Crystal	Symmetry	Case	Theory	Remark	Result
Cu3IrSc4	P4/mmm	-	r²SCAN+rVV10	-	average DOS within approximately ±0.4 eV of the Fermi level 0.630 states/eV per atom
Al4Ga2N3As3	P3m1	uniaxial strain ∥ [1-100]: +1.6%, transverse dimensions constant	DFT-PBEsol	-	average DOS within approximately ±0.4 eV of the Fermi level 0.102 states/eV per atom; strain energy per atom 1.813 meV atom⁻¹; axial stress under uniaxial loading (tensile positive) 2.287 GPa
CrTiZr2S8	P-3m1	at the lattice parameters of Zr2TiTaS8	rev-vdW-DF2	-	average DOS within approximately ±0.4 eV of the Fermi level 0.315 states/eV per atom; spin polarisation near the Fermi level 49.95 %; maximum local spin moment 2.472 μB
Al3SbAs2	P-3m1	P-3m1 order with 17% unlike pairs	DFT-PBEsol	-	average DOS within approximately ±0.4 eV of the Fermi level 0.330 states/eV per atom; total energy minus that of the P-3m1 configuration in which 33% of pairs are unlike 8.023 meV atom⁻¹
Ni2WSi3	Pmc21	-	DFT-r2SCAN	-	average DOS within approximately ±0.4 eV of the Fermi level 0.234 states/eV per atom
Mo2VZrN4	P2/m	P2/m atomic arrangement with 44% mixed pairs	DFT-HSE06	-	average DOS within approximately ±0.4 eV of the Fermi level 0.368 states/eV per atom
Pb2Sn3HgTe6	C2/m	-2.4% uniaxial strain along [010]	DFT-r2SCAN	-	average DOS within approximately ±0.4 eV of the Fermi level 0.286 states/eV per atom; axial stress under uniaxial loading (tensile positive) -1.115 GPa
Cu2MgO3	Pmmn	-	LAK	-	average DOS within approximately ±0.4 eV of the Fermi level 0.346 states/eV per atom
Pb5Cu4Y2	I4/mmm	-	DFT-PBEsol	-	average DOS within approximately ±0.4 eV of the Fermi level 0.469 states/eV per atom
Ni9Co2Pt	P4/mmm	at 4 GPa	DFT-HSE06	doubtful: the cell isn't fully relaxed	average DOS within approximately ±0.4 eV of the Fermi level 0.437 states/eV per atom; spin polarisation near the Fermi level -46.70 %; maximum local spin moment 2.147 μB
SnCd2GeP3As	Pm	-	OFR2	-	average DOS within approximately ±0.4 eV of the Fermi level 0.178 states/eV per atom
silicon carbide	Cm	-	DFT (LDA)	-	average DOS within approximately ±0.4 eV of the Fermi level 0.170 states/eV per atom
In3Pu	P4/mmm	-	DFT (LDA)	not the ground state	average DOS within approximately ±0.4 eV of the Fermi level 2.036 states/eV per atom; maximum local spin moment 5.184 μB
Ti2ZrMoS8	P2/m	on the lattice of Ti2ZrMoSe8	DFT-HSE06	-	average DOS within approximately ±0.4 eV of the Fermi level 0.089 states/eV per atom; spin polarisation near the Fermi level 79.68 %; maximum local spin moment 1.580 μB
WCu3	Pmmn	on the lattice of TiCu3	DFT-r2SCAN	-	average DOS within approximately ±0.4 eV of the Fermi level 0.714 states/eV per atom
Cu2La3O7	I4/mmm	-	DFT-HSE06	-	average DOS within approximately ±0.4 eV of the Fermi level 0.163 states/eV per atom
AgNi4Se8	F-43m	+0.8% [111] uniaxial strain	DFT (LDA)	-	average DOS within approximately ±0.4 eV of the Fermi level 0.622 states/eV per atom
C42H24N16S2	P-1	-	rVV10	-	average DOS within approximately ±0.4 eV of the Fermi level 0.069 states/eV per atom; arithmetic mean of the Voigt and Reuss shear moduli 5.59 GPa; Young's modulus (Voigt–Reuss–Hill average) 14.91 GPa; polycrystalline Poisson's ratio ν (Hill average) 0.335
SnGeC10	P3m1	-	DFT-HSE06	-	average DOS within approximately ±0.4 eV of the Fermi level 0.103 states/eV per atom
HgCrO2	R-3m	↑↑↓↓	DFT-PBEsol	-	average DOS within approximately ±0.4 eV of the Fermi level 0.713 states/eV per atom; maximum local spin moment 2.169 μB; total energy with respect to the solution started from parallel spins 105.4 meV per Cr atom
VWO4	Pmc21	-	DFT-HSE06	-	average DOS within approximately ±0.4 eV of the Fermi level 0.098 states/eV per atom; spin polarisation near the Fermi level 1.07 %; maximum local spin moment 1.585 μB
NiCo3Rh8Mo4	Cm	-	DFT-r2SCAN	-	average DOS within approximately ±0.4 eV of the Fermi level 0.705 states/eV per atom; spin polarisation near the Fermi level -1.44 %; maximum local spin moment 1.670 μB
Mo3TaSe6Te2	P3m1	-	DFT (LDA)	-	average DOS within approximately ±0.4 eV of the Fermi level 0.280 states/eV per atom; maximum local spin moment 0.000 μB
Al7NiCu2Ru4	C2/m	-	DFT-HSE06	-	average DOS within approximately ±0.4 eV of the Fermi level 0.253 states/eV per atom
W3NbS4Se4	P-6m2	-3% biaxial strain parallel to (0001)	TM	-	average DOS within approximately ±0.4 eV of the Fermi level 0.268 states/eV per atom
GaTa8P3	P422	-	DFT-HSE06	-	average DOS within approximately ±0.4 eV of the Fermi level 0.400 states/eV per atom
In2AsP	Imma	-	DFT-HSE06	-	average DOS within approximately ±0.4 eV of the Fermi level 0.417 states/eV per atom
Cr7Ti6	R-3m	-	DFT (LDA)	-	average DOS within approximately ±0.4 eV of the Fermi level 1.062 states/eV per atom
Cd4Cu2S5O	C2/m	-	DFT-HSE06	-	average DOS within approximately ±0.4 eV of the Fermi level 0.118 states/eV per atom
Pb11SnAu2Ni6	Pm	-	AM05	-	average DOS within approximately ±0.4 eV of the Fermi level 0.499 states/eV per atom
MnCoFe6Pt2Ni6	Cm	-	HISS	-	average DOS within approximately ±0.4 eV of the Fermi level 0.222 states/eV per atom; spin polarisation near the Fermi level -22.92 %; maximum local spin moment 4.028 μB
GaAlNb2	F222	-	DFT-PBEsol	-	average DOS within approximately ±0.4 eV of the Fermi level 0.356 states/eV per atom; ΔE vs. P2/c order -10.31 meV atom⁻¹